{"compound": "aminated monoclinic HfO2(001) with 3.8 × 10¹⁴ cm⁻² bridging NH2 and 3.8 × 10¹⁴ cm⁻² bridging OH", "system": "reaction O-H* + MoOCl4 → O-MoOCl3* + HCl, simulation cell cross-section 1.06 nm²", "method": "optB88-vdW//r2SCAN+rVV10", "remark": "r2SCAN+rVV10 missed its lab check on barriers; a higher saddle may lie on the way; an unconfirmed saddle; the slab has a lower form", "activation barrier from the adsorbed state [eV]": 0.18, "transition-state energy referenced to the reactants at infinite separation [eV]": -0.97}